Simulation summary

Formula	Case	Theory	Remark	Absolute ²H quadrupole coupling constant C_Q, averaged over 15 sites [MHz]	Smallest ²H NMR quadrupolar coupling magnitude C_Q in a set of 15 sites [MHz]	max. absolute ²H QCC (C_Q, 15 sites) [MHz]	Standard deviation (1σ) of the magnitude of the ²H quadrupolar coupling constant C_Q over 15 sites [MHz]	²H quadrupole coupling e²qQ/h (C_Q), average magnitude over the 4 sites with the H-bearing O bonded to 1 In and 1 Ga [MHz]	Size of the quadrupole coupling C_Q of ²H (mean over the 3 sites where its O is bonded to 1 In, 1 Ga and 1 Zn) [MHz]
amorphous InGaZnO4	hydroxyl's H at an O vacancy holding two H (charge +2)	LAK on r2SCAN geometries	such values missed their lab check, which had only other elements; a learned potential made the glass; some sites aren't minima in HSE06; some sites include a lasting rearrangement of the glass	0.217	0.097	0.312	0.068	0.167	0.246